Computed values

compound; space group; method; result
ZnBaSbF; P4/nmm; r²SCAN; "CIELAB lightness L* 66; CIE a* 3; yellowness (b*) -12; chroma in the CIE L*a*b* colour space 12"
Pt2CaGe2; C2/m; r²SCAN; "real part ε1 of the complex permittivity for 633 nm light 3.4; imaginary permittivity ε″ at 633 nm 12"